Computed values

[HSE06] PbLa2Te4 [I-42d]: formation enthalpy = -1.43 eV per atom
[r²SCAN] La2SnTe [I41/amd], temperature: 300: four-phonon contribution to the total scattering rate of heat-carrying phonons at 300 K (r2SCAN) = 16.83 %, thermal-conductivity-weighted median phonon mean free path at 300 K from r2SCAN BTE calculations = 54.1 nm
[HSE06 with spin-orbit coupling] rhombohedral HgBiSb [R3m]: HSE06 separation of the Weyl nodes closest to the Fermi level = 0.00 Å⁻¹, log10 of the conduction electron concentration in cm⁻³ at 300 K (HSE06) = 21.0
[AMSET without the carriers' screening of phonons (r²SCAN's bands fitted to HSE06's, with spin-orbit coupling)] monoclinic BaIn2As2 [P2/m], temperature: 300, bands: hse06, carriers: electrons, doping: 18: AMSET Seebeck coefficient at 300 K and an electron concentration of 10¹⁸ cm⁻³ = -227 uV/K, AMSET-calculated power factor (PF) at 300 K, maximised over electron concentration = 4.3 μW/(cm K²), (S²σ)_max along the best-performing axis (n-type, T = 300 K, AMSET) = 6.2 μW/(cm K²), n-type power factor anisotropy at 300 K (AMSET, best-axis peak over worst-axis value at the same doping) = 3.7, maximum figure of merit zT under electron doping at 300 K using an assumed lattice thermal conductivity = 0.12
[DD-RSH-CAM with spin-orbit coupling] orthorhombic CaCd3O4 [Cmmm]: computed DD-RSH-CAM minimum direct gap minus fundamental gap = 0.00 eV
[r²SCAN] orthorhombic ZrTi2O [Cmmm], (100) slab: work function Φ = 3.92 eV
[r²SCAN] monoclinic Pt3Si: ħω_p (r²SCAN) = 2.30 eV, line resistivity at 8 nm linewidth and 300 K (square cross-section, r2SCAN) = 68.0 micro-ohm cm, electrical resistivity due to phonon scattering at 77 K, calculated with Ziman's formula and the r2SCAN functional = 5.49 micro-ohm cm, Drude momentum relaxation time at T = 300 K calculated with r²SCAN = 32.8 fs, temperature coefficient of the phonon-limited resistivity at 300 K = 0.351 % per K, ρ_max/ρ_min over crystal directions in r2SCAN = 1.67
[r²SCAN] Hf2TlC MAX phase: bulk modulus = 138 GPa
[r²SCAN] CuBe2GaSe4 [I-42m], (102) surface: ionization potential (IP) = 5.21 eV
[r²SCAN's bands fitted to HSE06's (with spin-orbit coupling)] tetragonal MgZn3Te4 [I-42m], temperature: 300, bands: hse06, carriers: electrons, doping: 18: band-gap energy of the bands employed, from HSE06 with spin-orbit coupling (SOC) = 2.11 eV
[AMSET without the carriers' screening of phonons (r²SCAN's bands fitted to HSE06's, with spin-orbit coupling)] CuTaO3 [C2/m]: p-type carrier mobility at 300 K computed with AMSET = 2 cm²/(V s), peak thermoelectric power factor (PF) for holes calculated with AMSET at 300 K = 1.3 μW/(cm K²), thermoelectric power from AMSET for 10¹⁹ holes/cm³ at 300 K = 579 uV/K, dimensionless figure of merit at 300 K, optimized over hole concentration, for an assumed phonon thermal conductivity = 0.04, second-best-axis μ_p at 300 K computed with AMSET = 2 cm²/(V s), 1/τ_POP (holes, pure crystal, 300 K) = 10.9 per ps
[r²SCAN] tetragonal CaAgF4 [I4/mcm]: bulk modulus = 81 GPa
[an index that was given by hand] orthorhombic Ba3Sb2O [Pbam], gap: HSE06, wavelength: 532, pitch: 239, height: 266 (remark: with an index that was given by hand): flat-lens zone efficiency at λ = 532 nm = 11.6 %, film refractive index at 532 nm = 3.16, film k at 532 nm = 0.85
[r²SCAN's bands fitted to HSE06's (with spin-orbit coupling)] monoclinic yttrium oxytungstate: band-gap energy of the bands employed, from HSE06 with spin-orbit coupling (SOC) = 4.88 eV
[Meep, on r²SCAN+rVV10 with the gap of HSE06] monoclinic CaAl2O4 (calcium monoaluminate) [P21/m]: flat-lens zone efficiency at λ = 532 nm = 14 %
[r²SCAN] cubic Mo3Os2C [P4132], (210) slab: surface formation energy = 3.04 J/m²